compound & space group & system & functional & remark & result \\
\hline
cubic yttrium oxide & - & copper-for-yttrium substitution (Cu$_{Y}$), on the Y site with 6 O neighbours at a mean 2.28 Å, net spin 2 μB at charge 0 and 1 μB at charge -1, in a metastable form at charge 0 & r²SCAN & such values missed their lab check & E$_{rel}$ (q = 0, from the q = -1 geometry) 0.91 eV; S (q = 0, from the q = -1 geometry) 31; effective mode energy in charge state 0, one-dimensional 0/-1 configuration coordinate 23 meV; E$_{rel}$ (q = -1, from the q = 0 geometry) 1.26 eV; S (q = -1, from the q = 0 geometry) 60; effective mode energy in charge state -1, one-dimensional 0/-1 configuration coordinate 17 meV \\
antiferrodistortive strontium titanate & - & aluminum-for-titanium substitution (Al$_{Ti}$), net spin 1 μB at charge 0 and 0 μB at charge -1 & HSE06 & one charge is never the lowest (negative U); depends on the cell's size; may include a distortion of the host itself; from an extrapolated curve; such values missed their lab check & E$_{rel}$ (q = 0, from the q = -1 geometry) 0.94 eV; S (q = 0, from the q = -1 geometry) 24 \\
diamond cubic silicon & - & carbon–nitrogen defect pair (C$_{Si}$–N$_{Si}$), net spin 1 μB at charge 0 and 0 μB at charge -1 & HSE06 & such values missed their lab check & E$_{rel}$ (q = 0, from the q = -1 geometry) 0.12 eV; S (q = 0, from the q = -1 geometry) 3.3; effective mode energy in charge state 0, one-dimensional 0/-1 configuration coordinate 36 meV; E$_{rel}$ (q = -1, from the q = 0 geometry) 0.12 eV; S (q = -1, from the q = 0 geometry) 3.2; effective mode energy in charge state -1, one-dimensional 0/-1 configuration coordinate 37 meV \\
wurtzite GaN & P63mc & Zn on Ga's site next to a vacancy of Ga, net spin 3 μB at charge -1 and 2 μB at charge -2 & HISS & the spin is unsure; the pair isn't bound at some charges; such values missed their lab check & E$_{rel}$ (q = -1, from the q = -2 geometry) 0.68 eV; S (q = -1, from the q = -2 geometry) 16; effective mode energy in charge state -1, one-dimensional -1/-2 configuration coordinate 37 meV; E$_{rel}$ (q = -2, from the q = -1 geometry) 0.72 eV; S (q = -2, from the q = -1 geometry) 16; effective mode energy in charge state -2, one-dimensional -1/-2 configuration coordinate 39 meV \\